Co$_{3}$Mn$_{3}$Sn$_{2}$ (P$\bar{4}$m2) (-1.6% biaxial strain in the (001) plane) was studied in WC, where its electronic density of states near the Fermi level (within about 0.2 eV) equals 1.191 states/eV per atom, its near-E$_{F}$ spin polarization equals -38.88 % and its maximum local spin moment equals 2.898 μB.